MgGa2SnAs4 [I-42m, #121], substitutional C on the As site, in the growth environment that most promotes this defect / r²SCAN+rVV10 with HSE06 band edges / defect formation enthalpy with the Fermi energy at midgap: 2.50 eV
ZnTe (zinc telluride) [F-43m, #216], substitutional Cl on the Te site neighboring substitutional N on the Te site / r2SCAN meta-GGA (remark: the host may rearrange around Cl_Te–N_Te(-2); the host may rearrange around Cl_Te(-1)) / pair binding energy (isolated defects minus complex) for Cl_Te[-] + N_Te[-] → (Cl_Te–N_Te)[2-]: 0.03 eV
C16H12NiO12 [P-1], (011) surface, ending in O over H and CH / r²SCAN+rVV10 / Ni magnetic moment (topmost sites, within atomic spheres): 1.68 μB
BaP8(010) surface [P-1, #2], top layer P, then BaP2 / r2SCAN meta-GGA / surface energy γ: 0.7 J m-2
Sc5S6(001) surface [C2/m, #12], top layer a half-occupied layer of Sc, then 3 S / r2SCAN meta-GGA / isotropic surface stress f (tensile positive): -0.4 N/m
Sc4Sb3Te [Cmmm, #65], neutral Sc vacancy, 4g (0.26, 0, 0), scandium-rich growth / r²SCAN+rVV10 / defect formation enthalpy ΔHf: 2.2 eV
WNiP(10-10) surface [P-62m, #189], top layer W, then P / r2SCAN meta-GGA / electron work function: 4.4 eV
HfZrO4 [Pc], Ta on Hf's site next to Y on Zr's site, an ordered alloy / r2SCAN meta-GGA (remark: some electrons of Ta_Hf–Y_Zr(-3) may be the host's own) / transition level (-/3-) above Ev: 4.41 eV
ZnAl2S4 [Fd-3m], interstitial S / r²SCAN with HSE06 band edges / spectral width of the emission at T = 300 K (e⁻ capture, initial q = +1): 0.44 eV
BaPtP(110) surface [P213, #198], top layer Ba, then BaPtP / r2SCAN meta-GGA / surface energy γ: 0.7 J m-2
BaCu2O2 [I41/amd, #141], Ba self-interstitial / HSE06 hybrid DFT (remark: further charges may be stable) / double donor level (2+/+) above Ev: 2.49 eV / double donor level (2+/+) below Ec: 0.09 eV / donor level (+/0) above Ev: 2.56 eV / donor level (+/0) below Ec: 0.02 eV
LaCuW2O8 [P-1], neutral O vacancy, site 2i at 0.48 0.83 0.01, O-rich / r2SCAN meta-GGA / ΔEf without atomic relaxation: 5.35 eV / total magnetic moment change ΔM: 0.0 μB
orthorhombic perovskite lanthanum scandate, substitutional Mg on the La site / r²SCAN with HSE06 band edges / ZPL position for electron capture by a center of charge 0: 5.09 eV / relaxation energy for electron capture in charge state 0: 1.01 eV / average phonon energy for electron capture in charge state 0: 52 meV / lower bound to the Huang-Rhys S factor for electron capture at a centre in charge state 0: 19.4 / classical activation energy for non-radiative electron capture by a centre of charge 0: 4.11 eV / emission maximum assuming radiative electron capture by a center of charge 0: 4.08 eV
ordered MgSe0.75S0.25(110) surface [Pmn21, #31], top layer MgSe, then MgSe and MgSe / r²SCAN+rVV10 / surface energy γ: 0.6 J m-2
Ta3SBr7 [Cm, #8], H interstitial / r²SCAN+rVV10 with HSE06 band edges / donor level (+/0) above Ev: 0.41 eV / donor level (+/0) below Ec: 1.17 eV / acceptor level (0/-) above Ev: 1.26 eV / acceptor level (0/-) below Ec: 0.32 eV
ScVO4 (scandium vanadate) [Cmcm, #63], (010) facet, top layer a half-occupied layer of Sc, then 2 O, from the bulk band edges / HSE06 hybrid DFT / electron affinity (EA): 5.0 eV